At the DFT-r2SCAN level, TiRhIrGa (I$\bar{4}$m2, #119) (remark: metallic, and in good metals electrons carry most of the heat) shows an electronic thermal conductivity by Wiedemann Franz at 300 K of 37 W/(m K), a bulk over shear modulus of 2.18, a longitudinal sound speed of 5.60 km/s, a transverse sound speed of 2.99 km/s, a mean sound speed of 3.34 km/s, a Debye temperature of 411 K and a minimum lattice thermal conductivity of 1.1 W/(m K).
At the DFT-r2SCAN level, CaIn$_2$Ge$_2$ (P$\bar{3}$m1, #164) (remark: metallic, and in good metals electrons carry most of the heat) shows an electronic thermal conductivity by Wiedemann Franz at 300 K (PBEsol) of 18 W/(m K), a bulk over shear modulus of 1.67, a longitudinal sound speed of 4.09 km/s, a transverse sound speed of 2.36 km/s, a mean sound speed of 2.62 km/s, a Debye temperature of 267 K and a minimum lattice thermal conductivity of 0.57 W/(m K).
According to DFT-r2SCAN, Th$_2$Tl (I4/mcm, #140) (remark: metallic, and in good metals electrons carry most of the heat) has an electronic thermal conductivity by Wiedemann Franz at 300 K of 16 W/(m K), a bulk over shear modulus of 2.51, a longitudinal sound speed of 3.02 km/s, a transverse sound speed of 1.54 km/s, a mean sound speed of 1.73 km/s, a Debye temperature of 163 K and a minimum lattice thermal conductivity of 0.34 W/(m K).
According to DFT-r2SCAN, NbNiSn (F$\bar{4}$3m, #216) (remark: metallic, and in good metals electrons carry most of the heat) has an electronic thermal conductivity by Wiedemann Franz at 300 K of 9.6 W/(m K), a bulk over shear modulus of 2.22, a longitudinal sound speed of 5.44 km/s, a transverse sound speed of 2.89 km/s, a mean sound speed of 3.23 km/s, a Debye temperature of 368 K and a minimum lattice thermal conductivity of 0.92 W/(m K).
At the DFT-r2SCAN level, La$_2$Ni$_2$GeAs (P$\bar{6}$m2, #187) (remark: metallic, and in good metals electrons carry most of the heat) shows an electronic thermal conductivity by Wiedemann Franz at 300 K of 16 W/(m K), a bulk over shear modulus of 2.49, a longitudinal sound speed of 4.58 km/s, a transverse sound speed of 2.34 km/s, a mean sound speed of 2.62 km/s, a Debye temperature of 283 K and a minimum lattice thermal conductivity of 0.68 W/(m K).
According to DFT-r2SCAN, Ir$_2$ZrGa (I4/mmm, #139) (remark: metallic, and in good metals electrons carry most of the heat) has an electronic thermal conductivity by Wiedemann Franz at 300 K of 64 W/(m K), a bulk over shear modulus of 2.62, a longitudinal sound speed of 4.88 km/s, a transverse sound speed of 2.46 km/s, a mean sound speed of 2.76 km/s, a Debye temperature of 327 K and a minimum lattice thermal conductivity of 0.87 W/(m K).
According to DFT-r2SCAN, CaLaIrCu (Amm2, #38) (remark: metallic, and in good metals electrons carry most of the heat) has an electronic thermal conductivity by Wiedemann Franz at 300 K of 28 W/(m K), a bulk over shear modulus of 2.26, a longitudinal sound speed of 3.65 km/s, a transverse sound speed of 1.92 km/s, a mean sound speed of 2.15 km/s, a Debye temperature of 224 K and a minimum lattice thermal conductivity of 0.51 W/(m K).
At the DFT-r2SCAN level, cubic Laves phase ZrCo$_2$ (remark: metallic, and in good metals electrons carry most of the heat) shows an electronic thermal conductivity by Wiedemann Franz at 300 K of 16 W/(m K), a bulk over shear modulus of 2.17, a longitudinal sound speed of 5.67 km/s, a transverse sound speed of 3.03 km/s, a mean sound speed of 3.38 km/s, a Debye temperature of 418 K and a minimum lattice thermal conductivity of 1.1 W/(m K). Experiment gives ZrCo2 (Fd-3m) a Debye temperature of 420 K (from elastic constants).